Calculated properties

[PBE0-D3(BJ)//ωB97X-D3(BJ)] electron-attachment-induced cleavage of vapor-phase RuH(PF3) into neutral Ru(PF3) and the atomic hydrogen anion (remark: not checked against measurements): thermodynamic threshold energy at 0 K = 2.15 eV
[PBE0-D3(BJ)//ωB97X-D3(BJ)] reaction CFI2(g) + e⁻ → CI2⁺(g) + F(g) + 2e⁻ (remark: not checked against measurements): thermodynamic threshold energy at 0 K = 12.44 eV
[PBE0-D3(BJ)//ωB97X-D3(BJ)] the gas-phase dissociative ionization e⁻ + MoOCl2 → MoCl2⁺ + O + 2 e⁻ (remark: not checked against measurements): thermodynamic threshold energy at 0 K = 15.07 eV
[r2SCAN-D4//ωB97X-D3(BJ)] the gas-phase ion-pair formation e⁻ + WCl5(OEt) → WCl5⁻ + OEt⁺ (rearranged) + e⁻ (remark: not checked against measurements): thermodynamic threshold energy at 0 K = 6.27 eV
[ωB97M-V//ωB97X-D3(BJ)] the gas-phase dissociative electron attachment e⁻ + WOF → WF⁻ + O (remark: not checked against measurements): thermodynamic threshold energy at 0 K = 6.27 eV
[r2SCAN-D4//ωB97X-D3(BJ)] the gas-phase dissociative ionization e⁻ + TeCl(OMe) → Te(OMe)⁺ + Cl + 2 e⁻ (remark: not checked against measurements): thermodynamic threshold energy at 0 K = 11.00 eV
[r2SCAN-D4//ωB97X-D3(BJ)] the gas-phase dissociative ionization e⁻ + SiH(OEt)3 → SiH(OEt)2⁺ + OEt + 2 e⁻ (remark: not checked against measurements; a structure keeps a stray imaginary mode): thermodynamic threshold energy at 0 K = 11.14 eV
[ωB97M-V//ωB97X-D3(BJ)] gas-phase ion-pair formation e⁻ + Al(MeCp)Me2 → AlMe2⁺ + MeCp⁻ + e⁻ (remark: not checked against measurements): thermodynamic threshold energy at 0 K = 7.86 eV
[CCSD(T)//ωB97X-D3(BJ)] reaction HfH3(SH)(g) + e⁻ → HfH3⁻(g) + SH(g) (remark: not checked against measurements; a ground state's spin is unsure; spin-contaminated): thermodynamic threshold energy at 0 K = 3.70 eV
[ωB97M-V//ωB97X-D3(BJ)] gas-phase dissociative ionization e⁻ + 1,3-C4H6 → CH2CHCHCH + H⁺ + 2 e⁻, parent molecule: 1,3-butadiene: thermodynamic threshold energy at 0 K = 18.22 eV
[PBE0-D3(BJ)//ωB97X-D3(BJ)] gas-phase dissociative ionization e⁻ + TaEtCl → TaEt⁺ (rearranged) + Cl + 2 e⁻ (remark: not checked against measurements; a ground state's spin is unsure): thermodynamic threshold energy at 0 K = 11.61 eV
[PBE0-D3(BJ)//ωB97X-D3(BJ)] the gas-phase dissociative ionization e⁻ + AlMe2(SiCl3) → AlMe(SiCl3) + CH3⁺ + 2 e⁻ (remark: not checked against measurements): thermodynamic threshold energy at 0 K = 13.32 eV
[ωB97M-V//ωB97X-D3(BJ)] gas-phase dissociative ionization e⁻ + Ti(NMe2) → Ti⁺ + NMe2 + 2 e⁻ (remark: not checked against measurements; unsure, as CCSD(T) disagrees; a ground state's spin is unsure): thermodynamic threshold energy at 0 K = 9.28 eV
[ωB97M-V//ωB97X-D3(BJ)] gas-phase dissociative electron attachment e⁻ + HfCl3(NEt2) → HfCl2(NEt2)⁻ + Cl (remark: not checked against measurements): thermodynamic threshold energy at 0 K = 4.51 eV
[r2SCAN-D4//ωB97X-D3(BJ)] the gas-phase ion-pair formation e⁻ + Si(SiH3) → Si⁺ + SiH3⁻ + e⁻ (remark: not checked against measurements): thermodynamic threshold energy at 0 K = 9.43 eV
[CCSD(T)//ωB97X-D3(BJ)] the gas-phase ion-pair formation e⁻ + SbO2Br → SbOBr⁺ + O⁻ + e⁻ (remark: not checked against measurements): thermodynamic threshold energy at 0 K = 10.87 eV
[r2SCAN-D4//ωB97X-D3(BJ)] gas-phase DEA channel SiF4(NH3) + e⁻ → SiF3(NH3)⁻ (as loosely bound fragments) + F (remark: not checked against measurements): thermodynamic threshold energy at 0 K = 4.74 eV
[r2SCAN-D4//ωB97X-D3(BJ)] reaction As(O)H(g) + e⁻ → AsH⁺(g) + O(g) + 2e⁻ (remark: not checked against measurements): thermodynamic threshold energy at 0 K = 14.36 eV
[PBE0-D3(BJ)//ωB97X-D3(BJ)] gas-phase ion-pair formation e⁻ + Ti(allyl)Cl3 → TiCl3⁻ + allyl⁺ + e⁻ (remark: not checked against measurements): thermodynamic threshold energy at 0 K = 7.87 eV
[PBE0-D3(BJ)//ωB97X-D3(BJ)] the gas-phase dissociative electron attachment e⁻ + SnCl4(SMe2) → SnCl4⁻ + Me2S (remark: not checked against measurements): thermodynamic threshold energy at 0 K = -1.94 eV
[PBE0-D3(BJ)//ωB97X-D3(BJ)] dissociative ionization of gaseous RuH(CO)4 into Ru(CO)4 + H⁺ + 2 e⁻ by electron impact (remark: not checked against measurements): thermodynamic threshold energy at 0 K = 15.93 eV
[B2GP-PLYP-D3(BJ)//ωB97X-D3(BJ)] gas-phase dissociative electron attachment e⁻ + Si(OMe)3(OEt) → Si(OMe)2(OEt)⁻ + OCH3 (remark: not checked against measurements): thermodynamic threshold energy at 0 K = 4.01 eV
[r2SCAN-D4//ωB97X-D3(BJ)] gas-phase DEA reaction ZrS2 + e⁻ → ZrS⁻ + S (remark: not checked against measurements): thermodynamic threshold energy at 0 K = 3.90 eV
[ωB97M-V//ωB97X-D3(BJ)] dissociative ionization of gaseous GaF(NH2) into Ga(NH2) + F⁺ + 2 e⁻ by electron impact (remark: not checked against measurements): thermodynamic threshold energy at 0 K = 20.86 eV